Computed values

compound & symmetry & case & measured & functional & remark & result \\
\hline
La2NiZn & Amm2, #38 & at 4.5 gigapascals & - & GGA-PBEsol & without LO-TO splitting & highest zone-center phonon frequency 207 cm⁻¹ \\
AlB2-type HfB2 & - & - & formation enthalpy = -336.1 kJ/mol (298 K) & rMS-RPBEl & - & formation energy -1.0 eV per atom \\